Calculated properties

Cu2Cr3AsS8 (R-3m) | r2SCAN + spin-orbit coupling | Cr orbital moment for magnetization along the c axis: -0.016 μB | chromium orbital moment m_orb for S ∥ a: -0.017 μB
melilite-type MnBa2Si2O7 | r2SCAN + spin-orbit coupling | Mn orbital moment for magnetization along the c axis: 0.002 μB | manganese orbital moment m_orb for S ∥ a: 0.001 μB
FeTi6Sb2 (P-62m, no. 189) | r2SCAN + spin-orbit coupling | Fe orbital moment for magnetization along the c axis: 0.032 μB | iron orbital moment m_orb for S ∥ a: 0.029 μB
O3-type sodium chromite | r2SCAN + spin-orbit coupling | Cr orbital moment for magnetization along [0.15 0.31 1]: -0.024 μB